Calculated properties

DFT (r2SCAN) run on O vacancy near the interface of SiO₂ on both polar faces of 4H-SiC, 5.2 Å into the amorphous SiO2 from interface 1, the Si face, (0001), of 4H-SiC against SiO2, total charge 0, reaction: Si-Si + HF → Si-F + H-Si (remark: one path at one site in one model; not checked against measurements) finished: activation barrier in the forward direction = 1.45 eV, ETS − EFS = 3.78 eV, energy of reaction (final minus initial state) = -2.32 eV
DFT (r2SCAN) run on host Hf-O bond close to the interface of an amorphous HfO₂ film on amorphous Al₂O₃, 1.3 Å into the amorphous HfO2 from interface 1, total charge 0, reaction: Hf-O + H2 → Hf-H + H-O (remark: one path at one site in one model; the bonds that change differ from those named; not checked against measurements) finished: activation barrier in the forward direction = 0.13 eV, ETS − EFS = 0.76 eV, energy of reaction (final minus initial state) = -0.63 eV